Calculated properties

Q: What does r2SCAN with semicore states give for the 24 In atoms in amorphous InGaZnO4 of low density (4.75 g/cm³) (defect-free, quenched sample 6) (remark: such values missed their lab check, which had only other elements; a learned potential made the glass)?
A: The mean absolute ¹¹⁵In quadrupolar coupling constant C_Q over all sites is 240 MHz, the mean absolute ¹¹⁵In quadrupolar coupling constant C_Q over the 3 sites coordinated by 4 O atoms is 230 MHz, the mean absolute ¹¹⁵In quadrupolar coupling constant C_Q over the 16 sites coordinated by 5 O atoms is 237 MHz and the mean absolute ¹¹⁵In quadrupolar coupling constant C_Q over the 5 sites coordinated by 6 O atoms is 255 MHz.